Computed values

BEEF-vdW on rev-vdW-DF2 geometries predicts that an ordered monolayer of the thiol C18H38S (R-SH → RS* + ½ H2, R = octadecyl) on bare Cu(111) substrate (5.21 × 10¹⁴ molecules/cm², 2 per cell) (remark: not checked against measurements) has a WF of the uncoated surface of 4.99 eV.
r2SCAN+rVV10 on rev-vdW-DF2 geometries predicts that an ordered monolayer of the carboxylic acid C11H5F17O2 (R-COOH → RCOO* + ½ H2, R = 1H,1H,2H,2H-perfluorodecyl) on bare Mo(110) substrate (2.86 × 10¹⁴ molecules/cm², 1 per cell) (remark: not checked against measurements) has a WF of the uncoated surface of 4.76 eV.